formula	system	theory	net Bader charge on the adsorbate [e]	work function change on adsorption [eV]	highest harmonic wavenumber of the adsorbate [cm-1]
Zn(C2H5)2 adsorbed on Zn-precovered Mo(110) with 14.3 Zn atoms per nm²	1.12 nm² cell	rev-vdW-DF2	-0.18	-0.25	2981